Calculations on ZrB2 (P-3m1) with HISS yield an electronic density of states near the Fermi level (within about 0.4 eV) of 0.077 states/eV per atom. Calculations on substitutional Sn on the P site (site 1 of 2) in trigonal In₆P₂As₃Sb (P3m1) (1 in 6) with HSE06 yield an electronic density of states near the Fermi level (within about 0.4 eV) of 0.374 states/eV per atom. With PBEsol, we obtain for orthorhombic Zr₃AlN (Cmcm) an electronic density of states near the Fermi level (within about 0.4 eV) of 0.619 states/eV per atom, a VRH shear modulus G of 93.22 GPa, an E_VRH of 229.9 GPa, a ν_VRH of 0.233, an aggregate compressional wave velocity VP of 6.615 km s⁻¹ and a transverse wave speed cT in a polycrystalline solid of 3.903 km s⁻¹. Calculations on a neutral Nb-on-Ni antisite in cubic Nb₃Ni (Pm3̄n) (32-atom cell) with PBEsol yield an electronic density of states near the Fermi level (within about 0.4 eV) of 1.078 states/eV per atom. With TM, we obtain for orthorhombic La₄SbSe₃ (Pmmm) an electronic density of states near the Fermi level (within about 0.4 eV) of 0.575 states/eV per atom. Calculations on substitutional Cd on the Ag site (site 3 of 3) in monoclinic Ag₂Cu (C2/m) (1 in 24) with r2SCAN yield an electronic density of states near the Fermi level (within about 0.4 eV) of 0.272 states/eV per atom. Calculations on substitutional Pb on the Si site in CsCl-type RuSi (1 in 16) with mBEEF yield an electronic density of states near the Fermi level (within about 0.4 eV) of 0.160 states/eV per atom. Calculations on a neutral O vacancy in Mg2FeO4 (I41/amd) (28-atom cell) with LDA yield an electronic density of states near the Fermi level (within about 0.4 eV) of 0.315 states/eV per atom, a spin polarization P close to the Fermi level of 96.28 %, a net spin magnetic moment per cell of 18 μ_B and a maximum atom-resolved spin moment of 3.786 μ_B.